Calculated properties

According to r2SCAN meta-GGA, a substitutional Ir dopant in germanium-I (using measured cell parameters, net charge +1) has an avg. Bader charge (4 Ge sites, 2.4 Å from defect center) of 0.17 e and an avg. Bader charge (11 Ge sites, 4.0 Å from defect center) of 0.00 e.